{"compound": "HfO2", "space_group": "Pca21", "system": "Co on Hf's site", "method": "r2SCAN", "remark": "this charge state isn't settled", "distance from the Co atom to its nearest neighbour, O (charge -5) [Å]": 1.88, "displacement of the Co atom from the lattice site (charge -5) [Å]": 1.33}
{"compound": "MgZnO2", "space_group": "Pmc21", "system": "interstitial Co, an ordered alloy", "method": "r2SCAN", "remark": "this charge state isn't settled", "distance from the Co atom to its nearest neighbour, O (charge +3) [Å]": 1.95}
{"compound": "Dy2O3", "space_group": "Ia-3", "system": "Co on Dy's site, on the 8a site with 6 O neighbours at a mean 2.28 Å", "method": "HSE06", "remark": "this charge state isn't settled", "distance from the Co atom to its nearest neighbour, O (charge +4) [Å]": 1.83, "displacement of the Co atom from the lattice site (charge +4) [Å]": 0.52}
{"compound": "rhombohedral yttrium oxyfluoride", "system": "Co atom occupying an Y lattice site (CoY)", "method": "r2SCAN", "distance from the Co atom to its nearest neighbour, O (charge -2) [Å]": 1.92, "displacement of the Co atom from the lattice site (charge -2) [Å]": 1.02, "distance from the Co atom to its nearest neighbour, O (charge -3) [Å]": 1.96, "displacement of the Co atom from the lattice site (charge -3) [Å]": 1.27}